Computed values

Formula	Space group	Case	Functional	Density of states within about 0.4 eV of the Fermi level [states/eV per atom]
PbTa2K3O9	P-3m1	neutral Pb(Ta) center, 30-atom cell	r2SCAN meta-GGA	0.592